At the PBE0-D3(BJ) on r2SCAN+rVV10 geometries level, the reaction Si-C + NH3 → Si-NH2 + H-C of one molecule with one Si-C bond in H-free amorphous silicon oxycarbide with 9 at.% C (Si<sub>42</sub>C<sub>10</sub>O<sub>64</sub> model) (single typical site, bond length 1.89 Å, target Si coordination: 3 O and 1 C, leaving C coordination: 4 Si, angles to the bond at C: 107°, 114°, 117°) (remark: not checked against measurements; the glass is a bond-switching model; other bonds change too) shows a pre-reaction complex (PRC) formation energy from the free gas molecule and the empty glass host of -0.02 eV.

At the RPBE//rev-vdW-DF2 level, the dissociation of adsorbed MoOF<sub>2</sub> into adsorbed MoF<sub>2</sub> and O on Mo(321) (remark: this method puts whole depositions too far uphill) shows a reaction energy with each species adsorbed separately of -0.24 eV.

At the r2SCAN+rVV10 level, one CO molecule on free-standing monolayer h-BN with a ten-atom hole (two fused rings) whose 8 rim atoms each carry one H (saddle-point configuration for permeation, upper denotes one of the optimized defect's two different faces) (remark: within the noise) shows an adsorbate harmonic frequency with the sheet frozen (4th highest mode) of 86 cm-1, an adsorbate harmonic frequency with the sheet frozen (5th highest mode) of 38 cm-1 and an imaginary frequency along the reaction coordinate with the sheet fixed of 55 cm-1.

At the r2SCAN ΔSCF on r2SCAN+rVV10 geometries level, a surface Al atom (bonded to 6 Ni and 2 Al, and to O of the adsorbate; 0.2 Å above the adsorbate-free surface's top heavy atom) beside intact adsorbed acetic acid on clean NiAl(110) (surface concentration Γ = 1.08 nm⁻²) (remark: its lab check passed, but had no case like this; at best metastable, as a reacted form is lower) shows a binding energy offset of the aluminum 2p3/2 photoemission peak from the substrate's own peak of 0.51 eV, an initial-state contribution to the substrate-referenced aluminum 2p3/2 binding-energy shift of 0.57 eV and a final-state (screening) contribution to the Al 2p3/2 binding energy shift from the substrate line of -0.06 eV.

According to B2GP-PLYP-D3(BJ)//ωB97X-D3(BJ), the gas-phase dissociative ionization e⁻ + SiHF3 → SiHF2 + F⁺ + 2 e⁻ (remark: not checked against measurements) has a thermochemical onset at 0 K of 24.31 eV.

According to scalar-relativistic r2SCAN, an isolated pair of neutral H and Sb atoms (lowest electronic state found, the interaction energy over the bare nuclei's repulsion) (remark: not checked against measurements) has a ratio of the interatomic potential to the unscreened nuclear Coulomb repulsion at 0.25 Å of 0.230, a ratio of the interatomic potential to the unscreened nuclear Coulomb repulsion at 0.3 Å of 0.186, a ratio of the interatomic potential to the unscreened nuclear Coulomb repulsion at 0.35 Å of 0.151, a ratio of the interatomic potential to the unscreened nuclear Coulomb repulsion at 0.4 Å of 0.122, a ratio of the interatomic potential to the unscreened nuclear Coulomb repulsion at 0.45 Å of 0.0996 and a ratio of the interatomic potential to the unscreened nuclear Coulomb repulsion at 0.5 Å of 0.0823.

At the HSE06-D3(BJ)//r2SCAN+rVV10 level, the reaction AsH3 → AsH2* + H* on amorphous Al<sub>2</sub>O<sub>3</sub> with 7.2×10¹⁴ OH/cm² (slab cell with a surface area of 1.11 nm²) (remark: not checked against measurements; one patch of a glass that a learned potential made; the slab has a lower form) shows a reaction energy from the separated reactants to the adsorbed products of 1.36 eV.

At the harmonic transition-state theory on rev-vdW-DF2 level, the reaction cyclo[C(C(C)(CH3))CHCHC(CH2)CHCH]* + O* → cyclo[C(C(C)(CH3))CHCHC(CH)CHCH]* + OH* on Ru(10-11) (remark: this method missed its lab check on barriers) shows a base-10 logarithm of the per-site forward rate constant in s⁻¹ at 200 °C and unit coverages of 0.0, a base-10 logarithm of the per-site forward rate constant in s⁻¹ at 300 °C and unit coverages of 2.2, a base-10 logarithm of the per-site forward rate constant in s⁻¹ at 400 °C and unit coverages of 3.8 and a base-10 logarithm of the per-site reverse rate constant in s⁻¹ at 300 °C and unit coverages of 6.7.

According to transition-state theory on r2SCAN+rVV10, the reaction [C6H5S]* + HfCp(NMe2)3 → NMe2* + [C6H5S]Hf(C5H5)(NMe2)2 (HfCp(NMe2)3 = (cyclopentadienyl)tris(dimethylamido)hafnium) at a full inhibitor layer of benzenethiol (bound by PhSH + NH2* → C6H5S* + NH3; 3.4 per nm²), less one molecule per cell, on a-Si<sub>3</sub>N<sub>4</sub> surface bearing 4.3 NH<sub>2</sub> groups and 4.3 NH groups per nm² (1.16 nm² supercell, gas pressure 10 Pa) (remark: not checked against measurements; from a constrained structure, not a true saddle; its edge-sharing tetrahedra may be unusually reactive; one patch of a glass that a learned potential made; the slab has a lower form; with estimated vibrations) has a log10 of the forward prefactor in s⁻¹ at 250 °C, with the adsorbed state as the initial state of 9.9 and a base-10 logarithm of the unimolecular rate constant from the adsorbed state in s⁻¹ at 250 °C of -29.8.

According to optB88-vdW on rev-vdW-DF2 geometries, an ordered monolayer of the thiol C8H18S (R-SH → RS* + ½ H2, R = octyl) on bare Co(0001) (3.81 molecules per nm², 1 per cell) (remark: not checked against measurements) has a reaction energy per molecule relative to the uncoated surface and gas-phase molecules (negative = favorable) of -2.49 eV.

At the r2SCAN + transition-state theory level, H_i in a-In-Ga-O (In:Ga = 1:2) (N = 180 atoms, sample 2) (remark: a learned potential made the glass; the activation energy is too high, to judge by measurements) shows an E<sub>a</sub>(D) of the defect (q = +1, 100–400 °C) of 1.25 eV and a log10 of the pre-exponential factor of the diffusion coefficient in cm²/s, q = +1, from 100 to 400 °C of -1.6.

According to r2SCAN+rVV10//rev-vdW-DF2, the reaction TaCp(CO)4(g) + 3 AlH3(N(CH3)3)(g) → Al3Ta(s) + CpH(g) + 3 N(CH3)3(g) + 4 CO(g) + 4 H2(g) (remark: this method missed its lab check, putting depositions too far uphill) has a reaction energy (electronic) of 2.86 eV, a ΔG<sub>rxn</sub> (200 °C, each gas at 1 bar) of -2.43 eV, a ΔG<sub>rxn</sub> (300 °C, each gas at 1 bar) of -3.46 eV and a ΔG<sub>rxn</sub> (400 °C, each gas at 1 bar) of -4.48 eV.

At the transition-state theory on optB88-vdW//r2SCAN+rVV10 level, the reaction pyridine → C5H4N* + H* (by C-H scission, on the surface's metal atoms) on clean TiN(100) (1.16 nm² supercell, gas pressure 10 Pa) (remark: r2SCAN+rVV10 missed its lab check on sticking probabilities; assumes that the H is carried off; its electronic state is in doubt) shows a log10 of the net rate per site in s⁻¹ at 150 °C, for this reaction in the absence of competing ones of 0.3, a log10 of the net rate per site in s⁻¹ at 250 °C, for this reaction in the absence of competing ones of 0.3, a log10 of the net rate per site in s⁻¹ at 350 °C, for this reaction in the absence of competing ones of 0.3 and a log10 of the net rate per site in s⁻¹ at 450 °C, for this reaction in the absence of competing ones of 0.3.

At the ωB97M-V//ωB97X-D3(BJ) (ωB97X-V for some structures) level, the gas-phase oxidative addition MoCp(CO)(NO) + SiH4 → MoH(SiH3)Cp(CO)(NO) (remark: this method missed its lab check on transition metals' reaction enthalpies; the bond is only partly broken in the product) shows a Δ<sub>r</sub>H(298 K) of -146.8 kJ/mol, a Gibbs free energy of the products relative to the reactants at 100 °C and 1 bar of -89.9 kJ/mol, a Gibbs free energy of the products relative to the reactants at 200 °C and 1 bar of -74.5 kJ/mol, a Gibbs free energy of the products relative to the reactants at 300 °C and 1 bar of -59.3 kJ/mol and a Gibbs free energy of the products relative to the reactants at 400 °C and 1 bar of -44.3 kJ/mol.

According to r²SCAN, Ag-site Ni at the (111) ISF in cubic metallic silver (Fm-3m) has a net atomic charge of Ni from Bader analysis, site nearest the fault plane of 0.05 e, a nearest-neighbor distance of Ni on the site nearest the fault plane of 2.835 Å, a Bader charge of Ni far from the fault of 0.06 e, a d<sub>NN</sub>(Ni) far from the fault of 2.835 Å and a ΔV<sub>rel</sub> at a site remote from the fault plane of -7.1 Å3.

At the GGA-PBEsol level, Pca2₁ ZrO<sub>2</sub> with 18.8% Sc on cation sites, compensated by vacancies on 4.69% of O sites (0 GPa, Zr<sub>26</sub>Sc<sub>6</sub>O<sub>61</sub> quasirandom supercell, single configuration) (remark: not checked against measurements; a more distorted form of the stress-free polar phase is lower) shows a B<sub>H</sub> of 188 GPa and a Hill average of the shear modulus, μ<sub>H</sub> of 72 GPa.